crystal & space group & case & theory & strain normal to the (001) plane [%] \\
\hline
Ta2WRu9 & P4/mmm & +1% biaxial strain in the (001) plane & DFT-PBEsol & -1.044 \\